Simulation summary

A top Sn atom (originally bonded to 5 O and 1 F) carrying 4 H (the surface has 4 F fewer) on fluorinated rutile SnO2 (110) facet with 9.3 × 10¹⁴ F atoms/cm² (1.29 nm² cell) was studied in r2SCAN+rVV10 (remark: a state may be metastable; sensitive to the slab's thickness), where its Bader charge of the Sn atom equals 1.51 e, its total Bader charge of the ligands equals -1.29 e, its outward displacement of the Sn atom equals 3.45 Å and its number of the Sn atom's remaining bonds to the surface equals 0.